L21 AlZrCu2; TASK (remark: not checked against measurements); SF, summed over both spins: 24.8 Å⁻²; Fermi velocity averaged over the Fermi surface: 8.03 ×10⁵ m/s; electronic density of states at the Fermi energy, N(EF): 0.286 states/(eV atom)
gas-phase EI fragmentation AlCl(NCO) + e⁻ → [Al(NCO)]⁺ + Cl + 2e⁻; CCSD(T)//ωB97X-D3(BJ) (remark: not checked against measurements); thermodynamic energy threshold E_thr at 0 K: 12.15 eV
Ta on Hf's site in free-standing monolayer 1T-HfS2; rev-vdW-DF2 (remark: depends on the cell's size; such values missed their lab check); (2-/-) double acceptor level above the valence band: 1.69 eV; (2-/-) double acceptor level below the conduction band: -0.47 eV; ε(-1/-2) vs. vacuum: -4.83 eV
substitutional As at the Cu site 3.5 Å below the Al-terminated θ-CuAl2(001) surface; rev-vdW-DF2; As height above the topmost atoms of the clean surface: -3.25 Å; off-site displacement of As: 0.21 Å; d_min(As–Cu): 2.56 Å; d_min(As–Al): 2.68 Å; partial charge on As from Bader analysis: -1.60 e; maximum host-atom displacement: 0.43 Å
the reaction CH3C(CH)C(CH3)CHO* + O* → CH3C(C)C(CH3)CHO* + OH* on Ru(10-15); harmonic transition-state theory on r2SCAN+rVV10//rev-vdW-DF2 (remark: the same calculation in rev-vdW-DF2 missed its lab check on barriers); log10 of the forward rate constant in s⁻¹ at 200 °C, per site at unit coverages: 1.0; log10 of the forward rate constant in s⁻¹ at 300 °C, per site at unit coverages: 3.2; log10 of the forward rate constant in s⁻¹ at 400 °C, per site at unit coverages: 4.7; base-10 logarithm of the per-site reverse rate constant in s⁻¹ at 300 °C and unit coverages: -0.6
amorphous In-Zn oxide (In:Zn = 2:1), O atom (neighbours In at 2.14 Å (which has 4 O), In at 2.16 Å (5 O), In at 2.24 Å (5 O), In at 2.43 Å (6 O); 3.0 Å from the defect) at an O vacancy (charge +1; the missing O was bonded to 3 In; nearest metals In at 1.8 Å, In at 2.3 Å, In at 3.4 Å, In at 3.6 Å and In at 3.7 Å); r2SCAN (remark: not checked against measurements; a learned potential made the glass; it may ionize in a larger cell; this form is never the stable one in HSE06); isotropic hyperfine interaction constant of the ¹⁷O nucleus: -60.1 MHz; ¹⁷O hyperfine tensor eigenvalue closest to zero: -48.4 MHz; principal ¹⁷O hyperfine coupling constant of intermediate magnitude: -48.6 MHz; principal ¹⁷O HFCC (largest in magnitude): -83.2 MHz
acid dissociation [Fe(C2H6O7P2)(H2O)5]⁺(aq) ⇌ [Fe(C2H6O7P2)(OH)(H2O)3](aq) + H2O + H⁺(aq), ligand, in any protonation state: 1-hydroxyethane-1,1-diphosphonate; PBE0-D3(BJ)/SMD//B3LYP-D4 with 12 explicit outer waters (remark: the same calculation in ωB97M-V/SMD missed its lab check; the method's mean absolute error on like measurements is 2.2 log units); acid ionization constant (pK_a) at 25 °C: 1.8
Os2Sc (P63/mmc), (10-11) top surface, current along [-12-10], single crystal with fully diffuse surfaces; r2SCAN + a Boltzmann size-effect model (remark: not checked against measurements; its bulk resistivity comes from a calculation that missed its lab check; the mean free path is too short for Boltzmann transport to be reliable); line resistivity at 295 K (5 nm CD, aspect ratio 1): 137 μΩ-cm; line resistivity at 295 K (10 nm CD, aspect ratio 1): 120 μΩ-cm; line resistivity at 295 K (20 nm CD, aspect ratio 1): 112 μΩ-cm
an extra Zn atom in fluorosilicate glass (SiOF) with 7% F, charge +2, mean over cells' lowest sites; r2SCAN (remark: the glass is a bond-switching model); net atomic charge of Zn from Bader analysis: 1.44 e; total spin moment M_tot: 0 μB
polar o-ZrO2 with 6.25% of the cations replaced by In and 1.56% of the O sites left vacant as compensation, (111) film at 0% biaxial strain, one quasi-random Zr30In2O63 cell, single domain, axis 1 the long one and 3 along the polarization as counted from fluorite; PBEsol (remark: not checked against measurements); elastic tensor component C44: 76 GPa; elastic tensor component C55: 75 GPa; elastic tensor component C66: 106 GPa
adsorbate-free Rh (111) facet, surface Rh atom (bonded to 9 Rh, and to N and Hf of the adsorbate; 0.2 Å above the adsorbate-free surface's top heavy atom; one of 3 alike) beside intact adsorbed Hf(NMe2)4, coverage 1.01 per nm²; r2SCAN ΔSCF on r2SCAN+rVV10 geometries (remark: its lab check passed, but had no case like this); rhodium 3d5/2 electron binding energy below the Fermi level after calibration against a single experimental peak: 307.19 eV; Rh 3d5/2 relative binding energy (substrate line set to zero): -0.03 eV; Rh 3d5/2 initial-state shift vs. the substrate line: -0.23 eV; final-state component of the Rh 3d5/2 CLS (referenced to the substrate line): 0.20 eV
SiBr3Cl adspecies on the Si termination of NbSi2(10-12); rev-vdW-DF2 (remark: this method missed its lab check on binding energies); harmonic ΔG_ads at 200 °C, 10 Pa: 0.81 eV; harmonic ΔG_ads at 300 °C, 10 Pa: 1.07 eV; harmonic ΔG_ads at 400 °C, 10 Pa: 1.32 eV
decomposition of surface-bound CF3CHO to surface-bound CF3CO and hydrogen adatom on Ir(211); harmonic transition-state theory on optB88-vdW//rev-vdW-DF2 (remark: the same calculation in rev-vdW-DF2 missed its lab check on barriers); log10 of the rate constant of the forward reaction in s⁻¹ at 200 °C: 10.6; log10 of the rate constant of the forward reaction in s⁻¹ at 300 °C: 11.0; log10 of the rate constant of the forward reaction in s⁻¹ at 400 °C: 11.4; base-10 logarithm of the per-site reverse rate constant in s⁻¹ at 300 °C and unit coverages: 5.6; common logarithm of the reaction probability per molecule striking the surface from the gas at 300 °C: 0.0
non-crystalline InGaZnO4, In atom (bonded to 5 O; 3.45 Å from the defect) at an O vacancy (charge 0; the missing O was bonded to 1 Ga and 2 Zn; nearest metals Zn at 1.6 Å, Ga at 1.7 Å, Zn at 1.8 Å, Zn at 2.7 Å and Zn at 3.3 Å); r2SCAN (remark: such values missed their lab check, which had only other elements; a learned potential made the glass); QCC C_Q for In-115: -155 MHz; ηQ: 0.72
free pair of neutral gallium and xenon atoms, lowest electronic state found, relative to the separate atoms; scalar-relativistic PBE0 (remark: not checked against measurements); interaction energy at a separation of 0.3 Å: 9953.8 eV; interaction energy at a separation of 0.35 Å: 6724.0 eV; interaction energy at a separation of 0.4 Å: 4730.6 eV; interaction energy at a separation of 0.45 Å: 3328.5 eV; interaction energy at a separation of 0.5 Å: 2395.6 eV; interaction energy at a separation of 0.6 Å: 1342.0 eV
4H-SiC (P63mc), v_Si-H_i associate, 4H polytype, charge -1, spin 1, on the hexagonal site of Si, about C3v symmetry, nucleus: Si with 4 C at 1.83 to 1.91 Å, 1.83 Å from the atom with the most spin, mean of 6 alike; HSE06; net unpaired spin inside the atomic Voronoi polyhedron: 0.009 electrons; s-orbital spin population in the atom's PAW sphere: -0.003 electrons; p-orbital spin population in the atom's PAW sphere: -0.004 electrons; d contribution to the site's PAW-sphere spin magnetisation: 0.009 electrons
CH3OH* → CH3O* + H* on Co/Si-terminated CoSi2(110); harmonic transition-state theory on optB88-vdW//rev-vdW-DF2 (remark: the same calculation in rev-vdW-DF2 missed its lab check on barriers); log10 of the rate constant of the forward reaction in s⁻¹ at 200 °C: 9.4; log10 of the rate constant of the forward reaction in s⁻¹ at 300 °C: 10.0; log10 of the rate constant of the forward reaction in s⁻¹ at 400 °C: 10.4; base-10 logarithm of the per-site reverse rate constant in s⁻¹ at 300 °C and unit coverages: 1.1; common logarithm of the reaction probability per molecule striking the surface from the gas at 300 °C: -0.5
free pair of neutral beryllium and indium atoms, lowest electronic state found, relative to the separate atoms; scalar-relativistic PBE0 (remark: not checked against measurements); interaction energy at a separation of 0.9 Å: 62.24 eV; interaction energy at a separation of 1 Å: 40.71 eV; interaction energy at a separation of 1.1 Å: 27.40 eV; interaction energy at a separation of 1.2 Å: 18.81 eV; interaction energy at a separation of 1.3 Å: 13.01 eV; interaction energy at a separation of 1.4 Å: 8.982 eV
low-density SiO2 glass, one N2 molecule, at one cell's bottleneck, in a ring of 9 Si and 9 O atoms, centred 2.59 Å from the nearest atom of the undisturbed glass, closest contact N to O 2.79 Å; r2SCAN on r2SCAN+rVV10 geometries (remark: not checked against measurements; the glass is a bond-switching model; one of the path's saddles is unconfirmed, so the barrier may be too low); gas permeation barrier, taken as the maximum insertion energy along the easiest path through the glass with respect to the free gas: 0.16 eV; overall diffusion barrier along the optimal minimum-energy path (MEP) through the glass, referenced to the lowest-energy site: 0.24 eV
gaseous MoCl3(PMe3)⁻, quintet, anion of: trichloro(trimethylphosphine)molybdenum; PBE0-D3(BJ)//ωB97X-D3(BJ); Eel(S = 0) − Eel(S = 2): 0.61 eV; E(triplet) − E(quintet): 0.66 eV
monoclinic HfO2(-111) hydroxylated to 2.3 bridged and 2.3 terminal OH groups/nm², N atom (bonded to 2 C and Hf; accepting an H bond from O; one of 2 alike) of intact adsorbed HfCp(NMe2)3, coverage 0.76 per nm²; HSE06 ΔSCF on r2SCAN+rVV10 geometries (remark: its lab check passed, but had no case like this); N 1s core-electron binding energy (CEBE) from the adsorbate-free substrate's vacuum level on a scale anchored to one measured line: 403.17 eV
Al2SbAs (P-4m2), Mg_i defect, an ordered alloy; DD-RSH-CAM; d_min(Mg–Al), q = +2: 2.80 Å
gas-phase dissociation EtNH2 → NHEt + H, parent molecule: ethylamine; r2SCAN-D4//ωB97X-D3(BJ) (remark: not checked against measurements); bond dissociation energy D_0: 3.97 eV
amorphous phase of In-Ga-Zn-O with 1:1:2 cation stoichiometry, Ga atom (neighbours O at 1.78, 1.82, 1.87 and 2.03 Å; nearest metal Zn at 2.90 Å; 4.48 Å from the defect) at interstitial H (charge 0; as H on metal; nearest metals Zn at 1.6 Å, Zn at 2.1 Å, Zn at 2.8 Å, Zn at 3.2 Å and In at 3.3 Å); HSE06 on r2SCAN geometries (remark: a learned potential made the glass; the structure isn't a minimum in HSE06; this form is never the stable one in HSE06); s-orbital spin population in the atom's PAW sphere: 0.002 electrons; p-orbital spin population in the atom's PAW sphere: 0.006 electrons; net spin of d character in the atom's projector augmented-wave sphere: 0.002 electrons
interstitial Cl in a non-crystalline In-Ga-Zn mixed oxide (In:Ga:Zn = 1:3:6 by moles of metal), at a site where it rests at charge -1 as a chloride ion, with Cl bonded to Zn at 2.43 Å, Ga at 2.51 Å, Zn at 2.79 Å, Fermi level at the conduction band minimum, against ½Cl2; DD-PBE0 (remark: a learned potential made the glass; not checked against measurements; one site in one model); E_form, charge state -1: -1.43 eV
gas-phase dissociative ionization e⁻ + IrCp(PMe3) → IrCp⁺ + PMe3 + 2 e⁻; PBE0-D3(BJ)//ωB97X-D3(BJ) (remark: not checked against measurements); thermodynamic energy threshold E_thr at 0 K: 9.44 eV
reaction [Ca(H2O)8]²⁺ + C5H7O2⁻ ⇌ [Ca(C5H7O2)(H2O)5]⁺ + 3 H2O in aqueous solution, ligand, in any protonation state: acetylacetonate; r2SCAN-D4/SMD//B3LYP-D4 with 12 explicit outer waters (remark: the same calculation in ωB97M-V/SMD missed its lab check; the method's mean absolute error on like measurements is 1.9 log units); log₁₀ K_bind (25 °C): 7.5
nitrided SiO2 on Si(001), O atom (bonded to 2 Si at 1.60 to 1.68 Å with an angle of 153°; 2.5 Å from the defect's centre; 0.3 Å into the amorphous SiO2 from the interface) at a regular Si-Si bond with added H (charge -1; 1.2 Å into the Si from the interface) in a stack; HSE06 (remark: one small model of the interface; atoms move off their sites); IAO partial charge on O in the ground state: -0.90 e
surface reaction Mo(NH)(CO)(ads) → Mo(NH)(ads) + CO(ads) on Mo/N-terminated β-Mo2N(001); optB88-vdW//rev-vdW-DF2 (remark: the same calculation in rev-vdW-DF2 missed its lab check; an earlier saddle may be higher); activation barrier relative to the adsorbed reactant: 0.63 eV
clean α-Al2O3(0001), surface Al atom (bonded to 3 O, and to N of the adsorbate; 0.3 Å above the adsorbate-free surface's top heavy atom; one of 2 alike) beside reacted Ta(NMe2)5 (split into C8H24N4Ta (on Al and O) and C2H6N (on Al)), coverage 0.73 per nm²; r2SCAN ΔSCF on r2SCAN+rVV10 geometries (remark: its lab check passed, but had no case like this; other products may be lower); Al 2p3/2 relative binding energy (substrate line set to zero): -0.72 eV; Al 2p3/2 initial-state shift vs. the substrate line: -0.83 eV; final-state component of the Al 2p3/2 CLS (referenced to the substrate line): 0.11 eV
nitrogen incorporated in place of oxygen in an amorphous oxide of In, Ga and Zn in the atomic ratio 1:4:1, at an O site originally bonded to Zn at 1.96 Å, Zn at 1.98 Å, Ga at 2.02 Å, In at 2.17 Å; r2SCAN (remark: a learned potential made the glass; not checked against measurements, and a related check on crystals missed; the RPA puts such levels lower in energy; one site in one model; includes a lasting rearrangement of the glass); (-/+) transition level below the conduction band: 0.75 eV
Cd2PdCa (Pnma), r2SCAN structure, axes c < a < b; HSE06; (ρ₀λ)_a, constant mean free path: 15.9 ×10⁻¹⁶ Ω m²; resistivity–mean free path product for transport along b, constant-λ approximation: 13.7 ×10⁻¹⁶ Ω m²; (ρ₀λ)_c, constant mean free path: 18.9 ×10⁻¹⁶ Ω m²; ρλ (constant λ, from direction-averaged σ): 15.9 ×10⁻¹⁶ Ω m²